We ran SevenNet-0 (machine-learned potential) on AuLi2Cl3 [Cmcm] and found that its cell volume per atom is 19.7 Å3/atom.
When rhombohedral MnCo3PbGe3 [R3] is calculated with PBEsol, the cell volume per atom is 13.7 Å3/atom.